## trigonal S2SeZn3 in #156, start: r²SCAN
G0W0@r2SCAN results
smallest direct quasiparticle gap from G0W0 on top of r2SCAN: 3.10 eV
direct QP gap minus fundamental QP gap (G_0W_0 from r2SCAN): 0.00 eV

## NaNdO2 in I41/amd, start: r²SCAN
G0W0@r2SCAN results
remark: 4f levels left out
smallest direct quasiparticle gap from G0W0 on top of r2SCAN: 5.65 eV
direct QP gap minus fundamental QP gap (G_0W_0 from r2SCAN): 0.04 eV